DFT results

a parallel bilayer of CdI2-type CaCl2 on InSe in AbbA AbC stacking, sites lettered from the bottom, anions in capitals, strained to a common lattice
functional: optB86b-vdW
remark: not checked against measurements
electrostatic potential step (vacuum above minus below): 79.3 mV

reduced-density amorphous InGaZnO4 (ρ = 5.24 g cm⁻³), In atom (bonded to 5 O; 3.60 Å from the defect) at an O vacancy holding one H (charge +1; as H on metal; the missing O was bonded to 2 In, 1 Ga and 1 Zn; nearest metals Ga at 1.8 Å, Zn at 2.0 Å, In at 2.5 Å, In at 3.1 Å and In at 3.7 Å)
functional: HSE06 on r2SCAN geometries
remark: such values missed their lab check, which had only other elements; a learned potential made the glass
quadrupole coupling C_Q of ¹¹⁵In: -208 MHz

gaseous HfCl3(OAc), name: (acetato)trichlorohafnium
functional: ωB97M-V//ωB97X-D3(BJ)
Cl 3p share of the orbital emptied by vertical ionization: 99 %
root-mean-square radius of the orbital emptied by vertical ionization: 2.3 Å

B1 magnesia, Pb substitutional on Mg (PbMg), lowest-energy configuration for each charge state
functional: DFT-HSE06
remark: not checked against measurements
relaxation volume (charge 0): 20.3 Å³
slope of the formation energy with tensile biaxial strain in the (001) plane (charge 0): -288 meV/%
slope of the formation energy with tensile strain under uniaxial stress along [110] (charge 0): -137 meV/%

chlorine-covered silicon (111) surface, reaction H2(g) + Cl* → H* + HCl(g) (exchange with a surface group; the two bonds swap partners) at a surface Si atom, cell cross-section 1.15 nm² parallel to the surface
functional: transition-state theory on r2SCAN+rVV10
remark: not checked against measurements; a higher saddle may lie on the way
log10 of the rate of crossing the barrier in s⁻¹ (from the gas at 1 Torr, per free site, 400 °C): -12.8
log10 of the rate of crossing the barrier in s⁻¹ (from the gas at 1 Torr, per free site, 600 °C): -8.9
log10 of the rate of crossing the barrier in s⁻¹ (from the gas at 1 Torr, per free site, 800 °C): -6.5
log10 of the rate of crossing the barrier in s⁻¹ (from the gas at 1 Torr, per free site, 1000 °C): -4.8

amorphous Ga-Zn oxide (Ga:Zn = 1:2), Zn atom (neighbours O at 1.93, 1.95, 2.00 and 2.09 Å; nearest metal Zn at 2.91 Å; 2.7 Å from the defect) at interstitial H (charge 0; as H on metal; nearest metals Zn at 1.6 Å, Zn at 1.7 Å, Ga at 2.6 Å, Zn at 2.7 Å and Zn at 2.9 Å)
functional: HSE06 on r2SCAN geometries
remark: a learned potential made the glass; the structure isn't a minimum in HSE06; this form is never the stable one in HSE06
net s spin on the atom (in its PAW sphere): -0.003 electrons
net p spin on the atom (in its PAW sphere): -0.004 electrons
net d spin on the atom (in its PAW sphere): 0.005 electrons

Ru monomer on the bare TiN(111) surface with Ti termination
functional: transition-state theory on r2SCAN+rVV10 with rev-vdW-DF2's prefactor
remark: this method missed its lab check on barriers; the program warned about an electronic state; the slab's magnetism may be an artefact
rate per path of hopping in the easiest direction (25 °C): 1.3e+07 s⁻¹
rate per path of hopping in the easiest direction (100 °C): 1.4e+08 s⁻¹
rate per path of hopping in the easiest direction (250 °C): 2.1e+09 s⁻¹
rate per path of hopping in the easiest direction (400 °C): 9.7e+09 s⁻¹

SiClF3 on Si-terminated tetragonal WSi2(112)
functional: r2SCAN+rVV10//rev-vdW-DF2
remark: the same calculation in rev-vdW-DF2 missed its lab check on binding energies
harmonic free energy of adsorption at 10 Pa (200 °C): 0.85 eV
harmonic free energy of adsorption at 10 Pa (300 °C): 1.07 eV
harmonic free energy of adsorption at 10 Pa (400 °C): 1.30 eV

amorphous WO3 with 4.1 OH per nm² (a model of tungsten's native oxide), trichloro(cyclopentadienyl)hafnium adsorbed, 1.46 nm² cell
functional: transition-state theory on r2SCAN+rVV10
remark: not checked against measurements; one patch of a glass that a learned potential made
Arrhenius activation energy of molecular desorption (250 °C): 1.12 eV
log10 of the prefactor of molecular desorption in s⁻¹ (250 °C): 18.2
log10 of the rate constant of molecular desorption in s⁻¹ (150 °C): 4.9
log10 of the rate constant of molecular desorption in s⁻¹ (250 °C): 7.4
log10 of the rate constant of molecular desorption in s⁻¹ (350 °C): 9.1
log10 of the rate constant of molecular desorption in s⁻¹ (450 °C): 10.4

Al at a Σ = 5 (001) twist boundary in fcc Cu, one solute per 0.64 nm² of GB, occupying the Cu site that is most compressed
functional: DFT-r2SCAN
remark: this method missed its lab check
segregation energy from a substitutional site in bulk Cu (negative if bound): 0.04 eV

gaseous WO(NH2)2, name: diamidooxotungsten
functional: ωB97M-V//ωB97X-D3(BJ)
W 5d share of the extra electron's orbital in the relaxed anion: 57 %
W 6s share of the extra electron's orbital in the relaxed anion: 37 %
root-mean-square radius of the extra electron's orbital in the relaxed anion: 1.9 Å

reaction Ir(EtCp)(CO)2* + O* → Ir(CO)2* + cyclo[C(CH2CH3)(O)CHCHCHCH]* on Ir(111)
functional: rev-vdW-DF2
remark: this method puts whole depositions too far uphill
reaction energy (each species adsorbed separately): 0.21 eV